Calculated properties

Formula  Symmetry  Case  Functional  Average distance from Se to its 5 nearest neighbors [Å]
I$_2$Pb$_3$Se$_2$  C2/m  -  DFT (r2SCAN)  3.025
Al2SeS  Cmmm  3 + 3 superlattice  hybrid DFT (HSE06)  2.659